Calculated properties

Formula  Space group  Method  Result
ordered Hg0.2Zn0.8S0.2Te0.7Se0.1  C2  r2SCAN  average distance from Se to its 4 nearest neighbors 2.585 Å; average distance from Te to its 4 nearest neighbors 2.666 Å
ordered Mg0.5Cd0.5S0.5Te0.25Se0.25  Pm  r2SCAN  average distance from Se to its 4 nearest neighbors 2.638 Å; average distance from Te to its 4 nearest neighbors 2.771 Å
ordered Zn0.5Cd0.25Hg0.25Te0.5Se0.5  C2  HSE06  average distance from Se to its 4 nearest neighbors 2.587 Å; average distance from Te to its 4 nearest neighbors 2.739 Å
ordered Mg0.25Hg0.75Se0.125S0.125Te0.75  Pm  r2SCAN  average distance from Se to its 4 nearest neighbors 2.712 Å; average distance from S to its 4 nearest neighbors 2.612 Å
AgGaSeTe  I212121  r2SCAN  average distance from Se to its 4 nearest neighbors 2.550 Å
ordered CuInSe1.5S0.5  C2  r2SCAN  average distance from Se to its 4 nearest neighbors 2.525 Å; average distance from S to its 4 nearest neighbors 2.396 Å
Ca2O8SeW  P2/c  r2SCAN  average distance from Se to its 4 nearest neighbors 1.661 Å
Cu2HgSnSeS3  Cm  r2SCAN  average distance from Se to its 4 nearest neighbors 2.529 Å; average distance from S to its 4 nearest neighbors 2.410 Å
CoRh2S2Se2  Imma  r2SCAN  average distance from Se to its 4 nearest neighbors 2.417 Å
AgAlSeTe  I212121  HSE06  average distance from Se to its 4 nearest neighbors 2.573 Å
HgSSeTeZn2  Cm  PBEsol  average distance from Se to its 4 nearest neighbors 2.541 Å; average distance from Te to its 4 nearest neighbors 2.675 Å
Cd4FeOTe2Se2  C2  r2SCAN  average distance from Se to its 4 nearest neighbors 2.628 Å; average distance from Te to its 4 nearest neighbors 2.775 Å